{"formula": "TiNi4Cu", "sg": "F-43m", "case": "at 10 GPa", "xc": "DFT-PBEsol", "average DOS within approximately ±0.2 eV of the Fermi level [states/eV per atom]": 0.610}
{"formula": "Cr₃Sb₂V₃", "sg": "R32", "case": "at 5 GPa", "xc": "MS-PBEl", "average DOS within approximately ±0.2 eV of the Fermi level [states/eV per atom]": 0.756}
{"formula": "Ca₂InLaSi", "sg": "I4mm", "xc": "DFT-HSE06", "theoretical energy band gap [eV]": 0.00}
{"formula": "BePb₃STe₃", "sg": "R3m", "xc": "DFT-PBEsol", "formation energy per atom [eV/atom]": -0.24}